r²SCAN predicts that an fcc Cu bicrystal with substitutional Ag at its Σ5 (310)[001] symmetric tilt boundary (Ag boundary coverage Γ = 1/(0.20 nm²), extension normal to the boundary at 0 K with the in-plane lattice clamped, bicrystal with 40 sites, least width 3.6 Å and 12 Å between adjacent boundaries, its length with clean boundaries defining zero strain) has a most-stretched Cu–Cu bond length at 0% strain of 2.48 angstrom and a largest interstitial hole radius at 0% strain, measured to the nearest atom centre of 2.0 angstrom.